DFT results

Q: What does DD-PBE0 on HSE06 geometries give for the S_O–Zr_Si center in quartz (SiO2) in P3221 (charge +3, spin 1/2, about C1 symmetry, nucleus: O with 2 Si at 1.59 to 1.64 Å, 3.01 Å from the atom with the most spin)?
A: The isotropic hyperfine interaction with the oxygen-17 nucleus is -5.54 MHz, the uniaxial hyperfine constant b of the oxygen-17 nucleus (A∥ = a + 2b) is -1.63 MHz, the ¹⁷O quadrupole coupling constant is -6.04 MHz and the atomic spin population (Voronoi partitioning) is 0.010 electrons.

Task: estimate the PBEsol ΔSCF on r²SCAN+rVV10 geometries result for a surface Hf atom (bonded to 6 O, and to F of the adsorbate; 1.8 Å below the adsorbate-free surface's top heavy atom) beside intact adsorbed CH3F on hydroxylated monoclinic HfO2(-111), with 2.3 terminal OH and 2.3 bridging OH per nm² (coverage 0.76 per nm²) (remark: its lab check passed, but had no case like this; less sure for a transition metal in a compound).
Answer: Hf 4f7/2 BE shift from the substrate signal 0.26 eV

Task: estimate the r²SCAN on PBEsol geometries result for Sb replacing Mo at a ⟨100⟩ dislocation of edge character in cubic Mo in Im-3m (b = ⟨100⟩, line direction ⟨011⟩, slip plane (011), defect spacing of 8.9 Å along the line) (remark: this method missed its lab check in other metals).
Answer: defect–dislocation binding energy, positive for attraction 1.48 eV

Task: estimate the rev-vdW-DF2 result for an ordered monolayer of the phosphonic acid C8H19O3P (R-PO(OH)2 → RPO3* + H2, R = octyl) on bare Ta(110) surface (packing density 4.35 molecules/nm², 1 per supercell) (remark: not checked against measurements).
Answer: energy of reaction per attached molecule starting from the unfunctionalised substrate and the gas (negative if downhill) -4.39 eV, area-normalized reaction energy with respect to the uncoated substrate and the vapor (negative values favorable) -19.1 eV/nm² and Φ_bare 4.98 eV

Q: What does rev-vdW-DF2 give for Hf(CH3O)(MeCp) adsorbed on Hf/N-terminated HfN(100)?
A: The C-O bond length of the adsorbed species is 1.42 Å.

Q: What does GGA-PBEsol give for Mn substituting for Sc at the coincidence interface of Al3Sc(111) with Ru(0001) (one solute atom per 0.87 nm², matched at 3:13 surface cells, rotated by 16.1°, Ru strained by 2.7% and 2.7%) (remark: the same calculation in r2SCAN missed its lab check; an idealized interface, with no sites tried inside the Ru; the conductor would break within itself first)?
A: The solute-induced change in the work of separation per solute atom in the Rice-Wang model, solute on the Al3Sc side after fracture (negative = embrittling) is 0.15 eV.

Q: What does rev-vdW-DF2 give for an ordered monolayer of the carboxylic acid C19H38O2 (R-COOH → RCOO* + H*, R = octadecyl, H* on a surface anion) on bare β-Ga2O3(010) (2.91 molecules per nm², 2 per cell) (remark: this kind of calculation missed its lab check; such tilts were far too large)?
A: The average chain tilt angle with respect to the surface normal is 59 deg.

Q: What does DD-PBE0 on HSE06 geometries give for the Al_Si–Al_Si center in sinoite (Si2N2O) (charge +1, spin 3/2, about C1 symmetry, nucleus: Al with 1 O at 1.67 Å and 3 N at 1.79 to 1.89 Å, part of the defect, 1.88 Å from the atom with the most spin)?
A: The e²qQ/h of ²⁷Al is -11.3 MHz and the atomic spin population (Voronoi partitioning) is -0.003 electrons.